Computed values

glassy Ga2O3, Ga atom (bonded to 5 O; 2.76 Å from the defect) at interstitial H (charge -1; as a hydroxyl; nearest metals Ga at 2.4 Å, Ga at 2.7 Å, Ga at 2.8 Å, Ga at 2.9 Å and Ga at 3.1 Å) by r2SCAN (remark: such values missed their lab check; a learned potential made the glass; metals trap two of the electrons, and in HSE06 such forms are almost never as stable as charge +1) → ⁷¹Ga quadrupolar coupling constant C_Q 16.2 MHz, quadrupolar asymmetry parameter η_Q 0.39
aqueous conversion of [Y(H2PO4)(H2O)7]²⁺ (square antiprismatic, singlet, ligand bound by 1 phosphoryl O, protonated at phosphoryl O ×2) to [Y(H2PO4)(H2O)8]²⁺ (tricapped trigonal prismatic, singlet, ligand bound by 1 phosphoryl O, protonated at phosphoryl O ×2), balanced by liquid water; ligand, in any protonation state: phosphate by ωB97M-V/SMD//B3LYP-D4 with no outer waters (remark: not checked against measurements) → change in standard Gibbs free energy at 25 °C 11.7 kJ/mol
charge-compensated Cr-doped tetragonal HfO2 (P42/nmc) with Cr on 12.5% of cation sites and vacancies on 3.12% of O sites, σ = 0, single SQS configuration, Hf28Cr4O62 by PBEsol (remark: not checked against measurements; the tetragonal cell is distorted, and is tetragonal only on average) → shortest cell edge in the pseudocubic setting 5.021 Å, median of the three pseudocubic lattice parameters 5.062 Å, longest edge of the pseudocubic cell 5.107 Å
Ta6/Cu(111), lowest-energy structure found, unreacted with the surface by RPBE (remark: the same calculation in r2SCAN+rVV10 missed its lab check; a larger cell may hold a lower, longer shape; rests on an intact structure that is metastable against reacting with the surface) → fragmentation energy, N → 3 + 3 atoms, both fragments adsorbed 2.97 eV